Task: estimate the RPA@r2SCAN result for the potassium sodium manganese hydride KNaMnH$_{6}$ (F$\bar{4}$3m) (remark: doubtful: it includes the strain energy of another functional's geometry).
Answer: mixing energy relative to K$_{2}$MnH$_{6}$ and Na$_{2}$MnH$_{6}$ in the Fm$\bar{3}$m structure 22.71 meV/atom